Simulation summary

PET-MAD-S 1.6 (machine-learned potential) predicts that MoW2Ta2N5 in P3m1 ((0001) in-plane biaxial strain of +0.8%) has an energy relative to the unstrained cell of 2.409 meV/atom and a mean in-plane stress, positive in tension of 4.571 GPa.
MACE-MPA-0 (machine-learned potential) gives monoclinic Cr3Se4 in C2/m (+2% uniaxial strain along [010], other dimensions held) an energy relative to the unstrained cell of 2.645 meV/atom and a uniaxial stress, positive in tension of 2.049 GPa.
DFT (PBE) gives a 2D form of Bi2Te3 (biaxial in-plane strain ε = -1%) an energy relative to the unstrained cell of 1.475 meV/atom and a mean in-plane stress, positive in tension of -0.694 N/m.
MACE-MPA-0 (machine-learned potential) predicts that AlGa2ScO6 in R3 ((0001) in-plane biaxial strain of +1.5%) has an energy relative to the unstrained cell of 5.789 meV/atom and a mean in-plane stress, positive in tension of 5.998 GPa.
r2SCAN meta-GGA gives L12 Au3Pt (under uniaxial strain of +1% in the [111] direction) an energy relative to the unstrained cell of 0.538 meV/atom and a uniaxial stress, positive in tension of 0.923 GPa.
PET-OMat-S (machine-learned potential) predicts that SnSi2CGe2 in P3m1 (-3% uniaxial strain along [0001], other dimensions held) has an energy relative to the unstrained cell of 8.919 meV/atom and a uniaxial stress, positive in tension of -5.022 GPa.
DFT (PBEsol) predicts that ordered Sn0.375Ge0.625 in Pm (shear strain of +4.5% between the [100] and [010] directions) has an energy relative to the unstrained cell of 5.489 meV/atom and a shear stress of 1.484 GPa.
DFT (PBE) gives Al2Ga2SiO8 in C2/m ((001) in-plane biaxial strain of +0.8%) an energy relative to the unstrained cell of 1.229 meV/atom and a mean in-plane stress, positive in tension of 2.721 GPa.